Y2SiS [I41/amd]
functional: LAK
DOS near EF (about ±0.4 eV): 0.170 states/eV per atom

CaCu2O3 [Pmmn], Rh on the Cu site, 12.5% Rh
functional: rev-vdW-DF2
DOS near EF (about ±0.4 eV): 0.434 states/eV per atom

TiIrSi [Pnma]
functional: mBEEF
remark: doubtful: the average over energy may be far from the value at the Fermi level itself, and can even change the other way
DOS near EF (about ±0.4 eV): 0.619 states/eV per atom

La3BiO [R-3m], F substituting for O, 1 in 7
functional: DFT (PBEsol)
DOS near EF (about ±0.4 eV): 1.063 states/eV per atom

Nb3B2 [P4/mbm], Cu on the Nb site (12-fold site), 1 in 18
functional: DFT (PBEsol)
DOS near EF (about ±0.4 eV): 0.347 states/eV per atom

NbRhAs2 [Pnma], Au on the Rh site, 1 in 8
functional: HISS
DOS near EF (about ±0.4 eV): 0.265 states/eV per atom

Si8C7Ge [Pmm2]
functional: hybrid DFT (HSE06)
DOS near EF (about ±0.4 eV): 0.055 states/eV per atom

Ta2W3 [R-3m], neutral vacant W site (next to 4 Ta and 4 W), 35-atom cell
functional: DFT (r2SCAN)
DOS near EF (about ±0.4 eV): 0.543 states/eV per atom

LaIrCoP2 [I-4m2], As substituting for P, 25% As
functional: vdW-DF-cx
DOS near EF (about ±0.4 eV): 0.703 states/eV per atom

ScNbGe [I4/mmm], neutral vacant Ge site, 30-atom cell
functional: SCAN
DOS near EF (about ±0.4 eV): 0.836 states/eV per atom

ScZrN2 [P4/mmm], Sb on the Sc site, 1 in 8
functional: rMS-RPBEl
DOS near EF (about ±0.4 eV): 0.219 states/eV per atom

HfZrTi2As2 [I4mm], neutral As antisite on the Zr site, 30-atom cell
functional: r2SCAN+SOC
DOS near EF (about ±0.4 eV): 0.553 states/eV per atom

Sc6SiSe5 [C2/m]
functional: TM
DOS near EF (about ±0.4 eV): 0.461 states/eV per atom

FeNi4Zn3 [P4/mmm], Pt on the Ni site (next to 4 Ni and 8 Zn), 12.5% Pt
functional: DFT (r2SCAN)
DOS near EF (about ±0.4 eV): 0.479 states/eV per atom
spin polarisation in the vicinity of the Fermi level: -34.90 %
total spin moment ms of the cell: 7.624 μB
largest single-site spin moment (m_max): 3.046 μB

Pt4SSe4Te3 [Pm]
functional: DFT (LDA)
DOS near EF (about ±0.4 eV): 0.340 states/eV per atom

Mg15Mn [P-6m2]
functional: PBEsol+SOC
DOS near EF (about ±0.4 eV): 0.452 states/eV per atom
largest single-site spin moment (m_max): 3.684 μB
largest absolute orbital contribution to an atom's magnetic moment: 0.025 μB

L12 Ni3Fe [Pm-3m], Au substituting for Ni, 1 in 24
functional: DFT (PBEsol)
DOS near EF (about ±0.4 eV): 0.903 states/eV per atom
spin polarisation in the vicinity of the Fermi level: -61.90 %
total spin moment ms of the cell: 37.11 μB
largest single-site spin moment (m_max): 2.889 μB

WMo2Al [Fm-3m]
functional: SCAN
DOS near EF (about ±0.4 eV): 0.814 states/eV per atom

Ba2YbReO6 [Fm-3m], neutral vacant Yb site, 40-atom cell
functional: rev-vdW-DF2
DOS near EF (about ±0.4 eV): 0.459 states/eV per atom

ZrInTe [P4/nmm]
functional: SCAN+rVV10
DOS near EF (about ±0.4 eV): 0.522 states/eV per atom

SrMg2PtIn [I4mm], neutral Mg-on-Pt antisite, 25-atom cell
functional: r2SCAN+SOC
DOS near EF (about ±0.4 eV): 0.519 states/eV per atom

PtAu [P4/nmm], neutral Pt antisite on the Au site, 36-atom cell
functional: SG4
DOS near EF (about ±0.4 eV): 0.942 states/eV per atom

TiRhCu2 [P4/mmm], neutral vacant Cu site, 32-atom cell
functional: DFT (PBEsol)
DOS near EF (about ±0.4 eV): 0.857 states/eV per atom

LaRhAl11 [P-1]
functional: MS1
DOS near EF (about ±0.4 eV): 0.384 states/eV per atom

CaYPd6 [P4/mmm], neutral vacant Ca site, 32-atom cell
functional: hybrid DFT (HSE06)
DOS near EF (about ±0.4 eV): 0.410 states/eV per atom

LaScPd6 [P4/mmm], neutral Sc antisite on the Pd site (next to 8 Pd and 4 Sc), 32-atom cell
functional: optB86b-vdW
DOS near EF (about ±0.4 eV): 0.244 states/eV per atom

Sr4TaTi3O12 [Im-3m], neutral B interstitial, 40-atom cell
functional: DFT (r2SCAN)
DOS near EF (about ±0.4 eV): 0.230 states/eV per atom

IrB (iridium monoboride) [Cmcm], Mn on the Ir site, 1 in 16
functional: DFT (r2SCAN)
DOS near EF (about ±0.4 eV): 0.147 states/eV per atom

Yb3Pt4 [R-3], neutral vacant Pt site (site 2 of 3), 28-atom cell
functional: DFT (PBEsol)
remark: doubtful: the average over energy may be far from the value at the Fermi level itself, and can even change the other way
DOS near EF (about ±0.4 eV): 6.861 states/eV per atom

NbPd2 [Immm]
functional: rev-vdW-DF2
DOS near EF (about ±0.4 eV): 0.626 states/eV per atom

Ti3VCN3 [R3m], P on the N site (site 2 of 3), 1 in 12
functional: hybrid DFT (HSE06)
DOS near EF (about ±0.4 eV): 0.293 states/eV per atom

ZrOsAs [P31m], neutral C interstitial, 27-atom cell
functional: MS-PBEl
DOS near EF (about ±0.4 eV): 0.376 states/eV per atom